First-principles data

A (100) slab of Al4RuMo (Cmmm) (thickness t = 9.0 Å) was studied in vdW-DF-C09 (remark: doubtful: it includes the strain energy of another functional's geometry), where its surface energy equals 2.0 J/m².
Within vdW-DF2, a (311) slab of L12 SnPt3 (thickness t = 4.8 Å) (remark: doubtful: it includes the strain energy of another functional's geometry) is found to have a surface energy of 0.8 J/m².
A (110) slab of CsCl-type TlLa (Pm-3m) (thickness t = 5.5 Å) was studied in DFT (PBEsol), where its surface energy equals 0.8 J/m².
A (11-20) slab of Zn2AgBa (R3m) (thickness t = 4.5 Å) was studied in DFT (PBEsol), where its surface energy equals 0.7 J/m².
A (10-10) slab of Cu2NiPd (R-3m) (thickness t = 4.5 Å) was studied in DFT (PBEsol), where its surface energy equals 2.0 J/m².
The (110) surface of Ti3Ir2Pd (P4/mmm) (8.1 Å film) was studied in r²SCAN+SOC (remark: doubtful: it includes the strain energy of another functional's geometry), where its surface energy equals 2.0 J/m².
A (10-10) slab of GaCu2PdSc4 (R-3m) (thickness t = 6.6 Å) was studied in r²SCAN+rVV10, where its surface energy equals 1.7 J/m².
Within HSE06 hybrid DFT, a (100) slab of SnCoY (Pnma) (thickness t = 3.6 Å) (remark: doubtful: it includes the strain energy of another functional's geometry) is found to have a surface energy of 1.2 J/m².